DFT results

Q: What does r²SCAN give for an O atom (bonded to 1 In, 1 Ga and 2 Zn; 2.97 Å from the defect) at an O vacancy holding one H (charge +1; as H on metal; the missing O was bonded to 1 Ga and 2 Zn; nearest metals Ga at 1.9 Å, Zn at 2.0 Å, Zn at 2.8 Å, Zn at 3.0 Å and Zn at 3.3 Å) in amorphous indium gallium zinc oxide with an atomic ratio of In:Ga:Zn = 2:1:1 (remark: not checked against measurements; a learned potential made the glass; without the cell's charged background, about 0.2 eV higher per unit of positive charge; with the core hole its sign may differ)?
A: The initial-state O 1s binding-energy shift (relative to its element's mean in the defect-free film) is 0.35 eV and the initial-state O 1s binding-energy shift (relative to the same atom without the defect) is 0.01 eV.

Q: What does r²SCAN give for an O atom (bonded to 3 Ga; to 4 Ga without the defect; 2.47 Å from the defect) at interstitial H (charge -1; as H on metal; nearest metals Ga at 1.7 Å, Ga at 1.8 Å, Ga at 2.6 Å, Ga at 3.2 Å and Ga at 3.4 Å) in am-Ga2O3 (remark: not checked against measurements; a learned potential made the glass; usually not the lowest form at this charge; without the cell's charged background, about 0.2 eV higher per unit of positive charge; with the core hole its sign may differ)?
A: The initial-state O 1s binding-energy shift (relative to its element's mean in the defect-free film) is -0.79 eV and the initial-state O 1s binding-energy shift (relative to the same atom without the defect) is -0.39 eV.

Q: What does r²SCAN give for an O atom (bonded to 3 In and 1 Zn; 3.14 Å from the defect) at interstitial H (charge -1; as a hydroxyl; nearest metals Zn at 2.4 Å, Ga at 2.5 Å, In at 2.5 Å, In at 3.0 Å and Ga at 3.2 Å) in amorphous indium gallium zinc oxide with an atomic ratio of In:Ga:Zn = 2:2:1 (remark: not checked against measurements; a learned potential made the glass; it may ionize in a larger cell; metals trap two of the electrons, and in HSE06 such forms are almost never as stable as charge +1; without the cell's charged background, about 0.2 eV higher per unit of positive charge; with the core hole its sign may differ)?
A: The initial-state O 1s binding-energy shift (relative to its element's mean in the defect-free film) is -0.57 eV and the initial-state O 1s binding-energy shift (relative to the same atom without the defect) is 0.04 eV.

Task: estimate the r²SCAN result for an O atom (bonded to 2 In and 1 Ga; 3.70 Å from the defect) at an O vacancy (charge +2; the missing O was bonded to 2 In and 1 Ga; nearest metals In at 2.4 Å, Ga at 2.6 Å, Ga at 2.8 Å, In at 3.0 Å and Ga at 3.2 Å) in amorphous indium gallium zinc oxide with an atomic ratio of In:Ga:Zn = 1:2:1 (remark: not checked against measurements; a learned potential made the glass; without the cell's charged background, about 0.2 eV higher per unit of positive charge; with the core hole its sign may differ).
Answer: initial-state O 1s binding-energy shift (relative to its element's mean in the defect-free film) -0.51 eV and initial-state O 1s binding-energy shift (relative to the same atom without the defect) -0.14 eV

Task: estimate the r²SCAN result for an O atom (bonded to 2 In and 2 Zn; 3.57 Å from the defect) at an O vacancy holding one H (charge -1; as H on metal; the missing O was bonded to 1 In, 1 Ga and 2 Zn; nearest metals In at 1.4 Å, In at 2.1 Å, In at 2.1 Å, Zn at 3.0 Å and Ga at 3.4 Å) in amorphous indium gallium zinc oxide with an atomic ratio of In:Ga:Zn = 4:2:3 (remark: not checked against measurements; a learned potential made the glass; metals trap two of the electrons, and in HSE06 such forms are almost never as stable as charge +1; without the cell's charged background, about 0.2 eV higher per unit of positive charge; with the core hole its sign may differ).
Answer: initial-state O 1s binding-energy shift (relative to its element's mean in the defect-free film) 0.03 eV and initial-state O 1s binding-energy shift (relative to the same atom without the defect) -0.23 eV

Task: estimate the r²SCAN result for an O atom (bonded to 2 Ga and 1 Zn; 3.73 Å from the defect) at an O vacancy (charge 0; the missing O was bonded to 1 In and 1 Ga; nearest metals Ga at 1.6 Å, In at 1.7 Å, Ga at 2.8 Å, Zn at 3.0 Å and Ga at 3.7 Å) in amorphous indium gallium zinc oxide with an atomic ratio of In:Ga:Zn = 1:4:1 (remark: not checked against measurements; a learned potential made the glass; with the core hole its sign may differ).
Answer: initial-state O 1s binding-energy shift (relative to its element's mean in the defect-free film) 0.20 eV and initial-state O 1s binding-energy shift (relative to the same atom without the defect) 0.11 eV

Q: What does r²SCAN give for an O atom (bonded to 1 In, 1 Ga and 1 Zn; to 1 In and 2 Ga without the defect; 1.46 Å from the defect) at interstitial H (charge +1; as a hydroxyl; nearest metals Ga at 2.2 Å, Zn at 2.3 Å, Zn at 2.4 Å, In at 3.1 Å and Ga at 3.1 Å) in low-density amorphous InGaZnO4 (4.75 g/cm³) (remark: not checked against measurements; a learned potential made the glass; includes a lasting rearrangement of the glass; without the cell's charged background, about 0.2 eV higher per unit of positive charge; with the core hole its sign may differ)?
A: The initial-state O 1s binding-energy shift (relative to its element's mean in the defect-free film) is 0.17 eV and the initial-state O 1s binding-energy shift (relative to the same atom without the defect) is -0.12 eV.

Q: What does r²SCAN give for an O atom (bonded to 2 In and 2 Zn; 2.75 Å from the defect) at interstitial H (charge -1; as a hydroxyl; nearest metals In at 2.6 Å, In at 2.7 Å, In at 2.7 Å, Zn at 2.8 Å and Ga at 2.9 Å) in amorphous indium gallium zinc oxide with an atomic ratio of In:Ga:Zn = 5:1:6 (remark: not checked against measurements; a learned potential made the glass; metals trap two of the electrons, and in HSE06 such forms are almost never as stable as charge +1; includes a lasting rearrangement of the glass; without the cell's charged background, about 0.2 eV higher per unit of positive charge; with the core hole its sign may differ)?
A: The initial-state O 1s binding-energy shift (relative to its element's mean in the defect-free film) is 0.21 eV and the initial-state O 1s binding-energy shift (relative to the same atom without the defect) is 0.13 eV.